## Al2Si2Te7 (space group C2, #5)
DD-RSH-CAM with spin-orbit coupling results
calculated bandgap difference (lowest direct − fundamental, DD-RSH-CAM): 0.13 eV